Calculations on Ti$_2$Ru$_2$C$_3$ [C2/m] with r²SCAN yield an average Ru-site bond length (4 nearest neighbors) of 2.041 Å.